{"compound": "bis(N,N'-diisopropylacetamidinato)manganese adsorbed on hydroxylated α-Al2O3(0001), with 15.3 bridging OH per nm²", "system": "coverage 0.73 per nm², intact", "method": "r²SCAN+rVV10", "remark": "not checked against measurements", "binding energy to the surface (negative if bound) [eV]": -1.27}